{"formula": "GaAs", "case": "C_{i}, charge +1, spin 1/2, about C2v symmetry, nucleus: Ga with 4 As at 2.44 to 2.45 Å, 7.33 Å from the atom with the most spin, mean of 4 alike", "xc": "HSE06 hybrid DFT", "remark": "the isotropic part lacks core polarization", "⁶⁹Ga principal hyperfine coupling constant (smallest in magnitude) [MHz]": 6.89, "intermediate-magnitude principal value of the ⁶⁹Ga hyperfine tensor [MHz]": 7.11, "largest-magnitude principal value of the ⁶⁹Ga hyperfine tensor [MHz]": 9.11}